Calculated properties

When GdSH (P63/mmc) is calculated with PBEsol, the ρ is 7.036 g/cm^3, the mean nearest-neighbour distance is 2.398 Å, the unit cell dimension a is 3.771 Å, the c-axis length is 7.296 Å and the average distance from the Gd site to its 3 nearest neighbors is 2.177 Å.
When RhCo5 (P4/mmm) is calculated with SevenNet-l3i5 (machine-learned potential), the Voigt–Reuss–Hill shear modulus is 74.12 GPa, the polycrystalline Young's modulus (Hill) is 200.4 GPa, the stiffness matrix element C11 is 325.5 GPa, the stiffness matrix element C12 is 127.2 GPa, the stiffness matrix element C13 is 218.2 GPa and the stiffness matrix element C33 is 259.5 GPa.
We ran r2SCAN+D3(BJ) on cinnabar (mercury sulfide) (P3_221) (-1.6% biaxial strain in the (11-20) plane) and found that its unit cell dimension a is 4.141 Å, its c-axis length is 9.396 Å, its ρ is 8.195 g/cm^3, its mean nearest-neighbour distance is 2.382 Å, its shortest bond length from S to its first coordination sphere is 2.380 Å and its longest S–neighbour distance in the first coordination sphere is 2.384 Å. When unstrained HgS (cinnabar, P3121) is measured, a = 4.149, c = 9.495 Å (298 K, X-ray diffraction) and the density is 8.176 g/cm³ (298 K, artificial).
We ran r2SCANh on Fr3Cs3H2F4 (C2/m) and found that its computed E_gap is 3.88 eV.
We ran r2SCAN on Sn6STe5 (P-3m1) (at 1 GPa) and found that its unit cell dimension a is 4.410 Å, its c-axis length is 21.56 Å, its ρ is 6.321 g/cm^3, its mean nearest-neighbour distance is 3.100 Å, its shortest bond length from Te to its first coordination sphere is 3.150 Å and its longest Te–neighbour distance in the first coordination sphere is 3.155 Å.
When HfRu4VN6 (P3m1) is calculated with PET-OMat-S (machine-learned potential), the softest optical mode frequency at q = 0 (negative if unstable) is -108.6 cm-1.
We ran PBEsol on MgYNO (P4/mmm) (remark: doubtful) and found that its average high-frequency dielectric constant is 6.827 and its orientationally averaged refractive index in the long-wavelength limit is 2.613.
When In2GaP2As (Cm) is calculated with r2SCAN, the harmonic average of the effective mass of holes over crystal directions is 0.148 m_0.